Calculated properties

When a Vac_Cd^{0} center in cubic spinel CdIn2O4 (relative to the pure elements, supercell of 28 atoms) is calculated with DFT (LDA) (remark: doubtful: it includes the strain energy of another functional's geometry), the formation energy is 6.17 eV. We ran DFT-PBEsol on the (11-20) surface of Al3NPAs (space group P3m1) (3.7 Å film) and found that its theoretical smallest valence-to-conduction band gap at the same k-point is 1.705 eV. When Hg4Te3Se (space group P-43m) is calculated with DFT-PBE, the incompressibility is 35 GPa. We ran DFT-PBEsol on rocksalt LiBr and found that its ε_∞ (isotropic average) is 3.573, its zero-frequency electronic refractive index (directional average) is 1.890 and its optical birefringence (extraordinary minus ordinary) is 0.000. In the lab, LiBr (Fm-3m) shows an electronic permittivity of 3.16 (NaCl structure, 290 K) and a refractive index of 1.783 (cubic, single crystal, at 589 nm, 298 K). We ran DFT-PBEsol on InAl3AsPSb2 (space group Cm) and found that its volume per atom is 26.4 Å³ per atom. We ran DFT-r2SCAN on a film, in (010) orientation, of PdNiGeSi (thickness ≈ 12 Å, indices referred to the ordered cell) and found that its WF is 4.84 eV. When an ultrathin sheet of LiBiCl4 (space group C2/m) (1-layer-thick film) is calculated with RPBE+D3, the theoretical bandgap energy is 3.04 eV. We ran r2SCAN+rVV10 on GeBiSbTe4 (space group R3m) and found that its theoretical bandgap energy is 0.27 eV. As measured, GeBiSbTe4 (trigonal, R-3m) has a band gap of 0.2 eV. We ran DFT-PBE on a Sn_Tl center in Li3TlTe3 (space group Pm-3m) (on 1 of 8 sublattice sites) and found that its lattice parameter a is 6.021 angstrom, its mean dopant–neighbour distance over the 6 closest atoms is 2.919 angstrom and its per-atom volume change ΔV/V_0 is -0.119 %. When Pd2NiIr5Si8 (space group Cm) is calculated with MACE-MPA-0 (machine-learned potential), the volume per atom is 14.3 Å³ per atom. When a Vac_Se^{0} center in 2H β-GaSe (32-site supercell, μ_Se at the Se-rich limit) is calculated with MACE-MPA-0+D3(BJ) (machine-learned potential), the formation energy is 2.92 eV. When Ta2VC3 (space group Immm) is calculated with DFT-PBE, the average nearest-neighbor distance around V (CN = 6) is 2.177 angstrom.